Computed values

1. bare GaN(10-10), N atom (in C4H13N2Si; bonded to 2 C and Si) of reacted SiH(NMe2)3 (split into C4H13N2Si (on Ga and N) and C2H6N (on Ga)), coverage 1.01 per nm²: r2SCAN+rVV10 (remark: other products may be lower) N–C bond length 1.45 Å, N–Si bond length 1.71 Å, vertical distance above the highest heavy atom of the adsorbate-free surface 2.9 Å
2. bare β-Si3N4(0001), N atom (bonded to C and W, and to Si of the surface) of intact adsorbed W(NtBu)2(NMe2)2, coverage 0.67 per nm²: r2SCAN+rVV10 (remark: the surface is metastable, as it has a lower form; partly dissociated, with a bond stretched by over 18%) N–C bond length 1.50 Å, N–W bond length 2.02 Å, d(N–Si_surf) 1.73 Å, vertical distance above the highest heavy atom of the adsorbate-free surface 1.4 Å
3. bare Ge(100), with buckled dimers (p(2×2)), N atom (in C2H6N; bonded to 2 C, and to Ge of the surface) of the adsorbed product of the step Sn(NMe2)4 → Sn(NMe2)3* + NMe2*, coverage 0.78 per nm²: r2SCAN+rVV10 (remark: the product may have lower forms) N–C bond length 1.45 Å, d(N–Ge_surf) 1.88 Å, vertical distance above the highest heavy atom of the adsorbate-free surface 1.4 Å
4. amorphous SiO2 with 4.1 OH per nm², N atom (in C2H6NSb; bonded to 2 C and Sb) of the adsorbed product of the step O-H* + O-Sb(NMe2)2* → (O)2Sb(NMe2)* + HNMe2 (earlier: Sb(NMe2)3 binds at O-H and loses NMe2 as HNMe2), coverage 0.69 per nm²: r2SCAN+rVV10 (remark: one small patch, and a learned potential made the glass; the surface is metastable, as it has a lower form; the product may have lower forms) N–C bond length 1.45 Å, N–Sb bond length 1.98 Å, vertical distance above the highest heavy atom of the adsorbate-free surface 2.1 Å